GGA-PBEsol gives Sn2PbGe3Si4 (space group Pm) (remark: doubtful: it includes the strain energy of another functional's geometry) a Sn3Ge3Si4–Pb3Ge3Si4 mixing energy (Cm endmembers as reference) of 0.093 meV atom⁻¹.